r2SCAN+rVV10 run on monoclinic magnesium tin sulfide (Mg2SnS4) in P2/m finished: volume = 20 Å³ per atom
DFT-HSE06 run on Hf2TiSnC2 in P63/mmc finished: calculated band gap = 0.0 eV
DFT-HSE06 run on willemite-II Si3N4 finished: least vertical distance from the electrons' band to the next, near its edge, in HSE06, up to 5 eV = 0.03 eV, limited density-of-states mass of the electrons in HSE06 = 2.67 mₑ
DFT-HSE06 run on tetragonal Ga2MgGeP4 in I-42m finished: highest vibration at Γ, without the longitudinal shift, in HSE06 = 407 cm⁻¹, strength of the strongest infrared line in HSE06 = 932 km/mol per formula unit, strength per volume of all the infrared lines in HSE06 = 16.60 km/mol per Å³, share of the strongest infrared line in the strength of all, in HSE06 = 33 %
r2SCAN+rVV10 run on tetragonal magnesium arsenide (MgAs4) in P41212, temperature: 300 finished: lattice thermal conductivity in its best direction at 300 K by the Boltzmann equation in r2SCAN = 3.69 W/(m K), mean lattice thermal conductivity with one isotope of each element at 300 K by the Boltzmann equation in r2SCAN = 3.43 W/(m K), share of the heat-carrying phonons' scattering that is by four-phonon collisions at 300 K by the Boltzmann equation in r2SCAN = 6.1 %, free path beyond which half of the heat is carried at 300 K by the Boltzmann equation in r2SCAN = 50.3 nm, lattice thermal conductivity along a at 300 K by the Boltzmann equation in r2SCAN = 3.69 W/(m K), lattice thermal conductivity along b at 300 K by the Boltzmann equation in r2SCAN = 3.69 W/(m K)
r2SCAN+rVV10 run on NbTe3Br in C2/c finished: volume = 32 Å³ per atom
r2SCAN+rVV10 run on rhombohedral AsTe3 in R-3m finished: shear modulus = 12 GPa, Young's modulus = 34 GPa
r2SCAN+rVV10 run on BaBi2O6 in P-31m, (10-11) surface finished: surface energy = 0.8 J/m²
r2SCAN+rVV10 run on tetragonal ordered InI0.5Cl0.5 in I-4m2 finished: volume = 32 Å³ per atom
Boltzmann equation in the hybrid HSE06, with Ba's mass set to 40 run on cubic ScBa2SbO6 in Fm-3m, temperature: 300, mass of: Ba, mass: 40.0 finished: share of the lattice thermal conductivity that is tunnelling between modes at 300 K by the Boltzmann equation in HSE06, with one element's mass changed = 3.71 %, share of the heat-carrying phonons' scattering that is by four-phonon collisions at 300 K by the Boltzmann equation in HSE06, with one element's mass changed = 11.4 %, free path beyond which half of the heat is carried at 300 K by the Boltzmann equation in HSE06, with one element's mass changed = 30.9 nm, lattice thermal conductivity along a at 300 K by the Boltzmann equation in HSE06, with one element's mass changed = 11.21 W/(m K), lattice thermal conductivity along b at 300 K by the Boltzmann equation in HSE06, with one element's mass changed = 11.21 W/(m K), lattice thermal conductivity along c at 300 K by the Boltzmann equation in HSE06, with one element's mass changed = 11.21 W/(m K)
r2SCAN+rVV10 run on Sr8BiSb3Se2 in C2, (100) surface, another cut (remark: may be polar) finished: surface energy = 0.9 J/m²
r2SCAN+rVV10 run on orthorhombic CaSbS2F in Pca21 finished: calculated least direct gap = 1.16 eV
DFT-r2SCAN run on NiCuGaAl in F-43m finished: density = 7.38 g/cm³, energy above competing phases = 82 meV/atom, cohesive energy = 4.07 eV/atom, states at Fermi level = 0.22 per eV per atom
r2SCAN+U run on orthorhombic potassium copper oxide (KCuO2) in Cmcm, temperature: 300 finished: lattice thermal conductivity in its best direction at 300 K by the Boltzmann equation in r2SCAN+U = 13.27 W/(m K), mean lattice thermal conductivity with one isotope of each element at 300 K by the Boltzmann equation in r2SCAN+U = 6.35 W/(m K), share of the heat-carrying phonons' scattering that is by four-phonon collisions at 300 K by the Boltzmann equation in r2SCAN+U = 15.0 %, free path beyond which half of the heat is carried at 300 K by the Boltzmann equation in r2SCAN+U = 8.4 nm, lattice thermal conductivity along a at 300 K by the Boltzmann equation in r2SCAN+U = 2.10 W/(m K), lattice thermal conductivity along b at 300 K by the Boltzmann equation in r2SCAN+U = 3.41 W/(m K)
DFT-r2SCAN run on orthorhombic scandium gallium aluminum oxide (ScGaAl2O6) in Pna21 finished: magnetic moment = 0.0 μB per atom
G0W0 from r2SCAN run on rhombohedral WS2 finished: complexity factor of the holes by G0W0 = 1.0, hole mass by G0W0, in the lightest direction = 0.64 mₑ, hole mass by G0W0, in the heaviest direction = 0.75 mₑ, assured complexity factor of the holes by G0W0 = 1.0, assured density-of-states mass of the holes by G0W0 = 0.67 mₑ